Computed values

Crystal  Symmetry  Case  Functional  Specific surface energy [J/m^2]
IrOsNbMg  F-43m, cubic  (110)-oriented surface  r2SCAN  2.6
MgSc2N  P6_3/mmc, hexagonal  (10-10)-oriented surface  r2SCAN  1.2